Computed values

tetragonal Ru2BaC2 in No. 139 by DFT-r2SCAN → density of states within about 0.2 eV of the Fermi energy 0.451 states/eV per atom
hexagonal TiZrBSe in No. 187 by DFT-PBEsol → density of states within about 0.2 eV of the Fermi energy 0.515 states/eV per atom, G_Hill 101.9 GPa, Young's modulus (Voigt–Reuss–Hill average) 248.0 GPa, C11 250.7 GPa, C12 83.65 GPa, C13 91.21 GPa
tetragonal Mn3V2Ti in No. 123, same cell size and shape as TiNb2Mn3 by DFT-PBEsol (remark: doubtful) → density of states within about 0.2 eV of the Fermi energy 0.459 states/eV per atom, spin polarisation near the Fermi level -45.05 %, maximum site-projected spin moment 1.122 Bohr magnetons
cubic Sn2Cu in No. 225 by DFT-PBEsol (remark: doubtful) → density of states within about 0.2 eV of the Fermi energy 0.499 states/eV per atom, mean magnitude of the group velocity on the Fermi surface 10.73 10⁵ m/s
Nb2AuC in R-3m, +0.5% biaxial strain in the (10-10) plane by DFT (LDA) → density of states within about 0.2 eV of the Fermi energy 0.478 states/eV per atom, mean magnitude of the group velocity on the Fermi surface 4.917 10⁵ m/s, strain energy 0.826 meV per atom, direction-averaged in-plane stress σip (positive for tension) 1.889 GPa
YSc2Rh3 in P4/mmm by DFT-PBEsol (remark: doubtful) → density of states within about 0.2 eV of the Fermi energy 0.353 states/eV per atom
Sr4As in Pm-3m by DFT-r2SCAN (remark: doubtful: the average over energy may be far from the value at the Fermi level itself, and can even change the other way) → density of states within about 0.2 eV of the Fermi energy 1.227 states/eV per atom
tetragonal TiHf2CN2 in No. 139 by DFT-PBEsol → density of states within about 0.2 eV of the Fermi energy 0.271 states/eV per atom
trigonal Ga2Co2Ge in No. 164 by HSE12 → density of states within about 0.2 eV of the Fermi energy 0.375 states/eV per atom
orthorhombic Ga4Pt2ZrHf in No. 38, under 12 GPa by DFT-r2SCAN → density of states within about 0.2 eV of the Fermi energy 0.308 states/eV per atom
trigonal SnIn2STe2 in No. 156, same cell size and shape as In2GeSTe2 by AM05 → density of states within about 0.2 eV of the Fermi energy 0.500 states/eV per atom
V8Pt in I4/mmm by HSEsol → density of states within about 0.2 eV of the Fermi energy 0.693 states/eV per atom
MgPtCuSn in F-43m by WC → density of states within about 0.2 eV of the Fermi energy 0.263 states/eV per atom, mean magnitude of the group velocity on the Fermi surface 10.51 10⁵ m/s
tetragonal ZnMoTa2 in No. 123 by DFT (LDA) → density of states within about 0.2 eV of the Fermi energy 0.408 states/eV per atom
tetragonal SnRh3 in No. 139 by DFT-HSE06 → density of states within about 0.2 eV of the Fermi energy 0.780 states/eV per atom, mean magnitude of the group velocity on the Fermi surface 3.371 10⁵ m/s
orthorhombic GaAu3Ba2 in No. 25 by DFT-HSE06 → density of states within about 0.2 eV of the Fermi energy 0.448 states/eV per atom